Calculated properties

We ran LDA on PBEsol geometries on Mg randomly substituted for Rh in cubic Rh (Fm-3m, cubic) (N_defects/N_sites = 5.8/100) and found that its density of states at the Fermi level is 1.2 states/(eV atom).
We ran r²SCAN on PBEsol geometries on non-crystalline Ta45Al30N25 (prepared by the melt-quenching technique) (remark: a learned potential made the glass) and found that its N(E_F) is 0.39 states/(eV atom).
We ran RPBE on rescaled r²SCAN geometries on a free-standing 1.76 nm thick (0001) film of NbSi2 (P6222) (8 atomic layers) and found that its density of states at the Fermi level is 0.670 states/(eV atom).
We ran r²SCAN on PBEsol geometries on atomic site-swapping disorder in cubic RuAl (Pm-3m, cubic) (Bragg–Williams order parameter 0.51, with 1 for perfect order and 0 for complete disorder, initialized ferromagnetically) (remark: this functional tends to overestimate metals' moments; relaxed without spin) and found that its density of states at the Fermi level is 0.49 states/(eV atom) and its ΔE per atom with respect to the ideal crystal is 0.271 eV per atom.
When a freestanding 0.66-nm-thick (100)-oriented thin film of cubic CoSi (P213, cubic) (thickness 12 atomic layers, each face terminated by Co and Si and cut 0.87 Å above the subsurface Co/Si layer, ordered Cl adatoms on the top face only, areal density 5.2 nm⁻²) is calculated with RPBE on rescaled r²SCAN geometries (remark: a lower magnetic state may have been missed; functionals differ widely on its moments), the Fermi-level DOS normalized per conductor atom is 0.662 states/(eV atom).
We ran PBEsol on randomly placed Ga atoms on Si sites in TiSi2 (Fddd) (11.9 per 100 lattice sites, or 18% of the Si sites) and found that its density of states at the Fermi level is 0.49 states/(eV atom).
We ran RPBE on rescaled r²SCAN geometries on a freestanding 3.11-nm-thick (110)-oriented thin film of tetragonal CuAl2 (I4/mcm, tetragonal) (29-layer slab, Al-terminated on both sides, outermost Al–Al interlayer spacing 1.35 Å before relaxation, ordered N adlayer on the top surface at 4.9 atoms/nm²) and found that its Fermi-level DOS normalized per conductor atom is 0.382 states/(eV atom).
When a free-standing 1.28 nm thick (0001) film of WC (P-6m2) (9 atomic layers, both faces W-terminated, with 6.8 Cl atoms/nm² adsorbed in an ordered layer on the top face) is calculated with PBEsol on rescaled r²SCAN geometries, the Fermi-level DOS normalized per conductor atom is 0.248 states/(eV atom).
We ran RPBE on rescaled r²SCAN geometries on an isolated [111] nanowire with a diameter of 0.87 nm, made of cubic OsSi (Pm-3m, cubic) (Os12Si12 per period, 24 atoms in total) and found that its density of states at the Fermi level is 0.940 states/(eV atom).